{"formula": "tetragonal Nb1 Sb1 Si1(101) surface", "sg": "P4/nmm, no. 129", "case": "13.3 Å thick layer", "xc": "DFT (LDA)", "remark": "doubtful: it includes the strain energy of another functional's geometry", "surface energy [J/m2]": 1.90}
{"formula": "Au2Al2STe3", "sg": "P1", "xc": "hybrid DFT (HSE06)", "calculated band gap [eV]": 1.91}
{"formula": "cubic Mg2 O4 Si1", "sg": "Fd3̄m, no. 227", "case": "Rh substituting for Mg, sublattice concentration 1/8", "xc": "DFT (LDA)", "remark": "doubtful: it includes the strain energy of another functional's geometry", "substitution energy [eV]": 6.26}
{"formula": "monoclinic B2 Li3 O6 Sc1", "sg": "P2₁/c, no. 14", "case": "As substituting for O (site 3 of 3), sublattice concentration 1/24", "xc": "MGGAC", "net spin moment of the cell [μB]": 0.995, "largest spin moment on one atom [μB]": 0.393}
{"formula": "tetragonal Ba1 Cr1 S2(100) surface", "sg": "P4/nmm, no. 129", "case": "4.5 Å thick layer", "xc": "HISS", "ionization energy [eV]": 4.22}
{"formula": "monoclinic Mo2 Se3 Te3 W1", "sg": "Cm, no. 8", "case": "nanosheet, 2-layer", "xc": "HSE06+D3", "mean distance to the nearest neighbour [Å]": 2.572, "height between the outermost atoms [Å]": 10.77, "mean spacing of the layers [Å]": 6.977}
{"formula": "tetragonal Ag1 Au2 In2 Sn1", "sg": "P4̄m2, no. 115", "case": "Ni substituting for Au, sublattice concentration 1/8", "xc": "hybrid DFT (HSE06)", "substitution energy [eV]": 0.20}
{"formula": "hexagonal In1 Mg2 Ru1", "sg": "P6₃/mmc, no. 194", "case": "Sn substituting for In, sublattice concentration 1/8", "xc": "DFT (r2SCAN)", "density of states within about 0.4 eV of the Fermi level [states/eV per atom]": 0.524}
{"formula": "tetragonal Ag1 In5 Mg4(110) surface", "sg": "P4/mmm, no. 123", "case": "4.5 Å thick layer", "xc": "DFT-PBEsol", "remark": "doubtful", "density of states within about 0.2 eV of the Fermi level [states/eV per atom]": 0.497}
{"formula": "cubic Cu3 Pt1", "sg": "Pm3̄m, no. 221", "case": "Cr substituting for Cu, sublattice concentration 1/24", "xc": "DFT-PBEsol", "density of states within about 0.4 eV of the Fermi level [states/eV per atom]": 0.477, "spin polarisation near the Fermi level [%]": 17.79, "net spin moment of the cell [μB]": 2.982, "largest spin moment on one atom [μB]": 2.678}
{"formula": "Pt5PbSi", "sg": "P4/mmm", "case": "neutral Pt vacancy (11-fold site), 28-atom cell, from the pure elements", "xc": "PET-MAD-S 1.6 (machine-learned potential)", "defect formation energy [eV]": 1.08}
{"formula": "tetragonal Au2 Nb1 Zn3", "sg": "P4/mmm, no. 123", "xc": "hybrid DFT (HSE06)", "remark": "doubtful: it includes the strain energy of another functional's geometry", "energy of formation [eV/atom]": -0.18}
{"formula": "monoclinic Li1 Mg1 N3 Si1 Sr1", "sg": "C2/m, no. 12", "xc": "hybrid DFT (HSE06)", "energy of formation [eV/atom]": -1.06}
{"formula": "VMoS2TeSe", "sg": "Pm", "xc": "HSE06+D3(BJ)", "net moment [μB/atom]": 0.17}
{"formula": "monoclinic Al2 Ga1 Te3", "sg": "C2/m, no. 12", "case": "Cd substituting for Al (next to 1 Al and 3 Te), sublattice concentration 1/12", "xc": "r2SCAN+D3(BJ)", "remark": "doubtful: the moment doesn't fit the electron count, so bands are partly filled on this k-mesh", "net spin moment of the cell [μB]": 0.750, "largest spin moment on one atom [μB]": 0.146}
{"formula": "AlB6N7", "sg": "C2", "case": "neutral N vacancy (site 3 of 4), 56-atom cell, from the pure elements", "xc": "PET-OMat-S+D3(BJ) (machine-learned potential)", "defect formation energy [eV]": 5.49}
{"formula": "orthorhombic N2 O1 Zr2", "sg": "Immm, no. 71", "case": "vanadium substituting for Zr, ε_biaxial = +3%, strain plane (100) in the ordered-cell basis, V doping level 25%", "xc": "evGW0@r2SCAN", "remark": "doubtful", "calculated widest gap near the Fermi level [eV]": 1.509}
{"formula": "tetragonal Al8 Rh1(100) surface", "sg": "I4/mmm, no. 139", "case": "8.4 Å thick layer", "xc": "SevenNet-l3i5 (machine-learned potential)", "surface energy [J/m2]": 0.73}
{"formula": "triclinic Ag1 Al1 Te3 Zn1", "sg": "P1, no. 1", "xc": "DD-RSH-CAM", "calculated band gap [eV]": 1.73}
{"formula": "chalcopyrite AgGaTe₂", "case": "Be substituting for Ag, sublattice concentration 1/8", "xc": "DFT-PBEsol", "remark": "doubtful", "substitution energy [eV]": 0.48}
{"formula": "Mo3 Re1 S10 Ta1", "case": "W substituting for Mo (site 3 of 3) in a sheet, sublattice concentration 1/6", "xc": "hybrid DFT (HSE06)", "electron affinity [eV]": 4.48}
{"formula": "HfZrSe2Te2", "sg": "P-3m1", "case": "neutral Zr vacancy, 48-atom cell, from the pure elements", "xc": "rVV10", "remark": "doubtful: the cell, or its vacuum, may be too small for this result", "defect formation energy [eV]": 4.59}
{"formula": "CaZnIn", "sg": "P31m", "case": "Ga substituting for Zn, 1 in 9", "xc": "DFT (r2SCAN)", "density of states within about 0.4 eV of the Fermi level [states/eV per atom]": 0.502}
{"formula": "monoclinic Cu2 In2 S5 Zn1", "sg": "Cm, no. 8", "xc": "DFT-PBEsol", "energy of formation [eV/atom]": -0.57}